Computed values

According to r²SCAN+rVV10, Co(CO)3(NO) adsorbed on bare Cu(111) (coverage 1.14 per nm², intact) has a largest change in d(Co–C) from the free to the adsorbed molecule of 0.032 angstrom.